According to GGA-PBEsol, orthorhombic CdBe4S3Te2 (#44) (applied [001]–[100] shear of +1.12%) has a CBM effective mass of 0.56 mₑ.